Simulation summary

| Crystal | System | Method | Remark | Result |
|---|---|---|---|---|
| interstitial Cl at the NiSi(010)/Si(001) interface | 1.69×10¹⁴ per cm² | HSE06 | another sort of site lies lower; a lone dopant may differ; an idealized interface; the same calculation in r2SCAN failed its lab check | ΔE (main interface site → interstitial site in Si interior) 2.01 eV; energy change on moving the impurity from the main interface site to a substitutional site in the second atomic layer of Si 0.05 eV; interstitial energy in the NiSi interior with respect to the main interface site 3.85 eV |
| F as an interstitial at the interface of NiSi(010) on Si(001) | 1.69×10¹⁴ per cm² | r2SCAN | another sort of site lies lower; a lone dopant may differ; an idealized interface; this method failed its lab check | ΔE (main interface site → interstitial site in Si interior) 1.37 eV; E(interstitial at interface) − E(main interface site) 0.00 eV; impurity energy on the Si sublattice in the first atomic plane of NiSi, referenced to the principal interfacial site -0.70 eV; interstitial energy in the NiSi interior with respect to the main interface site 2.78 eV; ΔE (substituting for Ni in bulk NiSi, relative to the main interface site) 1.99 eV |